CaLaIr (Pnma), neutral Ir vacancy, 24-atom cell by DFT-PBEsol → mean density of states in a window of roughly ±0.4 eV centred on E_F 0.754 states/eV per atom
RuCo2Cu (I-4m2), (100) surface, 5.3 Å film by DFT-r2SCAN → mean density of states in a window of roughly ±0.2 eV centred on E_F 0.579 states/eV per atom, spin polarization near E_F -43.77 %, largest atomic spin magnetic moment 2.164 μB